{"formula": "Y-substituted polar orthorhombic Hf0.5Zr0.5O2 with Y on 6.25% of cation sites and 1.56% of the O sites vacant to compensate it", "case": "coherent with the (001) plane of the polar phase at +1% biaxial strain, in its own most stable orientation, one SQS supercell (Hf15Zr15Y2O63)", "xc": "PBEsol", "remark": "not checked against measurements", "energy relative to the polar Pca21 film [meV per formula unit]": -5.2}
{"formula": "cerium-doped Hf0.5Zr0.5O2, orthorhombic, space group Pbcn (No. 60), 6.25% cation-site doping", "case": "coherent with the (001) plane of the polar phase at -2% biaxial strain, in its own most stable orientation, one SQS supercell (Hf15Zr15Ce2O64)", "xc": "HSE06 on r²SCAN+rVV10 geometries", "remark": "not checked against measurements", "energy relative to the polar Pca21 film [meV per formula unit]": -14.0}
{"formula": "germanium-doped Hf0.5Zr0.5O2 in the polar Pca2_1 phase, Ge on 6.25% of cation sites", "case": "coherent with the (001) plane of the polar phase at -3% biaxial strain, in its own most stable orientation, one SQS supercell (Hf15Zr15Ge2O64)", "xc": "HSE06 on r²SCAN+rVV10 geometries", "remark": "not checked against measurements", "energy relative to the polar Pca21 film [meV per formula unit]": -59.3}
{"formula": "polar orthorhombic (Pca21) HfO2 with Ca on 3.12% of the cation sites and compensating vacancies on 1.56% of the O sites", "case": "clamped to the polar phase's (111) plane at -3% biaxial strain, in its own lowest orientation, one quasi-random Hf31CaO63 cell", "xc": "HSE06 on r²SCAN+rVV10 geometries", "remark": "not checked against measurements", "energy relative to the polar Pca21 film [meV per formula unit]": -0.7}
{"formula": "P42/nmc tetragonal Hf0.5Zr0.5O2, Al on 6.25% of cation sites, compensating O vacancies on 1.56% of O sites", "case": "coherent with the (111) plane of the polar phase at -2% biaxial strain, in its own most stable orientation, one SQS supercell (Hf15Zr15Al2O63)", "xc": "r2SCAN", "remark": "the same calculation in r2SCAN+rVV10 missed its lab check; the polar phase is strongly distorted; the tetragonal cell is distorted, and is tetragonal only on average", "energy relative to the polar Pca21 film [meV per formula unit]": -13.0}
{"formula": "m-phase ZrO2 (P21/c) with a germanium content of 6.25% of all cations", "case": "coherent with the (001) plane of the polar phase at +2% biaxial strain, in its own most stable orientation, one SQS supercell (Zr30Ge2O64)", "xc": "PBEsol", "remark": "not checked against measurements", "energy relative to the polar Pca21 film [meV per formula unit]": -71.7}
{"formula": "monoclinic (P21/c) HfO2", "case": "clamped to the polar phase's (011) plane at +3% biaxial strain, in its own lowest orientation", "xc": "r2SCAN", "remark": "not checked against measurements", "energy relative to the polar Pca21 film [meV per formula unit]": -12.7}
{"formula": "Ca-doped monoclinic Hf0.5Zr0.5O2 (P21/c) with Ca on 3.12% of cation sites and charge-compensating vacancies on 1.56% of O sites", "case": "coherent with the (001) plane of the polar phase at +1% biaxial strain, in its own most stable orientation, one SQS supercell (Zr16Hf15CaO63)", "xc": "r2SCAN", "remark": "not checked against measurements", "energy relative to the polar Pca21 film [meV per formula unit]": -44.0}
{"formula": "antipolar o-Hf0.5Zr0.5O2 (Pbca) with 6.25% Ga cation substitution compensated by 1.56% vacancies on the O sublattice", "case": "coherent with the (111) plane of the polar phase at -1% biaxial strain, in its own most stable orientation, one SQS supercell (Hf15Zr15Ga2O63)", "xc": "LDA", "remark": "not checked against measurements", "energy relative to the polar Pca21 film [meV per formula unit]": -6.0}
{"formula": "antipolar orthorhombic Pbca ZrO2", "case": "film constrained in plane to the (111) net of the polar phase, biaxially strained by +3%, in its own energetically favored orientation", "xc": "r2SCAN", "remark": "not checked against measurements", "energy relative to the polar Pca21 film [meV per formula unit]": 13.7}
{"formula": "Ba-doped monoclinic HfO2 (P21/c) with Ba on 3.12% of cation sites and charge-compensating vacancies on 1.56% of O sites", "case": "coherent with the (001) plane of the polar phase at -2% biaxial strain, in its own most stable orientation, one SQS supercell (Hf31BaO63)", "xc": "PBEsol", "remark": "not checked against measurements", "energy relative to the polar Pca21 film [meV per formula unit]": -34.6}
{"formula": "titanium-doped Hf0.5Zr0.5O2, antipolar orthorhombic phase (Pbca), dopant concentration 6.25% of cation sites", "case": "coherent with the (111) plane of the polar phase at +3% biaxial strain, in its own most stable orientation, one SQS supercell (Hf15Zr15Ti2O64)", "xc": "r²SCAN+rVV10", "remark": "not checked against measurements", "energy relative to the polar Pca21 film [meV per formula unit]": 19.6}
{"formula": "Sr-doped monoclinic ZrO2 (P21/c) with Sr on 3.12% of cation sites and charge-compensating vacancies on 1.56% of O sites", "case": "coherent with the (111) plane of the polar phase at +1% biaxial strain, in its own most stable orientation, one SQS supercell (Zr31SrO63)", "xc": "LDA", "remark": "not checked against measurements", "energy relative to the polar Pca21 film [meV per formula unit]": 25.6}
{"formula": "Sc-doped monoclinic ZrO2 (P21/c) with Sc on 6.25% of cation sites and charge-compensating vacancies on 1.56% of O sites", "case": "coherent with the (111) plane of the polar phase at +1% biaxial strain, in its own most stable orientation, one SQS supercell (Zr30Sc2O63)", "xc": "r2SCAN", "remark": "not checked against measurements", "energy relative to the polar Pca21 film [meV per formula unit]": 23.3}
{"formula": "tetragonal (P42/nmc) ZrO2 with Y on 6.25% of the cation sites and compensating vacancies on 1.56% of the O sites", "case": "clamped to the polar phase's (001) plane at -1% biaxial strain, in its own lowest orientation, one quasi-random Zr30Y2O63 cell", "xc": "r2SCAN", "remark": "the same calculation in r2SCAN+rVV10 missed its lab check", "energy relative to the polar Pca21 film [meV per formula unit]": 3.9}
{"formula": "m-phase ZrO2 (P21/c) with a titanium content of 6.25% of all cations", "case": "coherent with the (001) plane of the polar phase at +2% biaxial strain, in its own most stable orientation, one SQS supercell (Zr30Ti2O64)", "xc": "r2SCAN", "remark": "not checked against measurements", "energy relative to the polar Pca21 film [meV per formula unit]": -77.0}
{"formula": "monoclinic (P21/c) HfO2 with Ti on 6.25% of the cation sites", "case": "clamped to the polar phase's (111) plane at 0% biaxial strain, in its own lowest orientation, one quasi-random Hf30Ti2O64 cell", "xc": "PBEsol", "remark": "not checked against measurements; the monoclinic phase is strongly distorted", "energy relative to the polar Pca21 film [meV per formula unit]": 20.4}
{"formula": "Al-doped monoclinic HfO2 (P21/c) with Al on 6.25% of cation sites and charge-compensating vacancies on 1.56% of O sites", "case": "coherent with the (001) plane of the polar phase at +1% biaxial strain, in its own most stable orientation, one SQS supercell (Hf30Al2O63)", "xc": "LDA", "remark": "not checked against measurements", "energy relative to the polar Pca21 film [meV per formula unit]": -43.6}
{"formula": "P42/nmc tetragonal ZrO2, Ba on 3.12% of cation sites, compensating O vacancies on 1.56% of O sites", "case": "coherent with the (001) plane of the polar phase at -3% biaxial strain, in its own most stable orientation, one SQS supercell (Zr31BaO63)", "xc": "LDA", "remark": "the same calculation in r2SCAN+rVV10 missed its lab check", "energy relative to the polar Pca21 film [meV per formula unit]": -11.0}
{"formula": "monoclinic (P21/c) HfO2 with Sr on 3.12% of the cation sites and compensating vacancies on 1.56% of the O sites", "case": "clamped to the polar phase's (111) plane at 0% biaxial strain, in its own lowest orientation, one quasi-random Hf31SrO63 cell", "xc": "HSE06 on r²SCAN+rVV10 geometries", "remark": "not checked against measurements; the monoclinic phase is strongly distorted", "energy relative to the polar Pca21 film [meV per formula unit]": 15.6}
{"formula": "La-substituted polar orthorhombic Hf0.5Zr0.5O2 with La on 6.25% of cation sites and 1.56% of the O sites vacant to compensate it", "case": "coherent with the (111) plane of the polar phase at +2% biaxial strain, in its own most stable orientation, one SQS supercell (Hf15Zr15La2O63)", "xc": "r2SCAN", "remark": "not checked against measurements", "energy relative to the polar Pca21 film [meV per formula unit]": 0.0}
{"formula": "antipolar o-ZrO2 (Pbca) with 3.12% Ca cation substitution compensated by 1.56% vacancies on the O sublattice", "case": "coherent with the (111) plane of the polar phase at +3% biaxial strain, in its own most stable orientation, one SQS supercell (Zr31CaO63)", "xc": "PBEsol", "remark": "not checked against measurements", "energy relative to the polar Pca21 film [meV per formula unit]": 8.0}
{"formula": "antipolar o-HfO2 (Pbca) with 3.12% Mg cation substitution compensated by 1.56% vacancies on the O sublattice", "case": "coherent with the (111) plane of the polar phase at +2% biaxial strain, in its own most stable orientation, one SQS supercell (Hf31MgO63)", "xc": "PBEsol", "remark": "not checked against measurements", "energy relative to the polar Pca21 film [meV per formula unit]": -2.4}
{"formula": "tetragonal (P42/nmc) HfO2 with Si on 6.25% of the cation sites", "case": "clamped to the polar phase's (111) plane at -2% biaxial strain, in its own lowest orientation, one quasi-random Hf30Si2O64 cell", "xc": "r2SCAN", "remark": "the same calculation in r2SCAN+rVV10 missed its lab check; the tetragonal cell is distorted, and is tetragonal only on average", "energy relative to the polar Pca21 film [meV per formula unit]": -59.7}